Computed values

## (Ba,Nb)-codoped Hf0.5Zr0.5O2 in the non-polar Pbcn phase, with Ba on 6.25% and Nb on 12.5% of cation sites, zero stress, one Hf13Zr13Nb4Ba2O64 special quasirandom structure (SQS)
r2SCAN+rVV10 results
ECN(Ba): 7.1
average first-shell bond length of Ba: 2.572 angstrom
ECN(O): 2.7
average first-shell bond length of O: 2.076 angstrom